Calculated properties

At the a mean-field microkinetic model on RPBE//rev-vdW-DF2 (worse than guessing on published processes) level, thermal ALD of PtSi on Si-terminated PtSi(011) (axes b < a < c) from Pt(CH2CHCH2)2, then SiH4 (doses: 10 Pa for 2 s then 100 Pa for 10 s, with 5 s purges) (remark: this model missed its lab check; growth from the precursor alone may be false; the model has no sink for the precursor's carbon, so any that stays limits growth; saturation is unsure, as dense layers rebuild the surface; no growth of PtSi; that may be false, as this functional puts deposition too far uphill) shows a net Pt gain per ALD cycle at a substrate temperature of 100 °C of 0.00 atoms/nm² and a net Si gain per ALD cycle at a substrate temperature of 100 °C of 0.00 atoms/nm².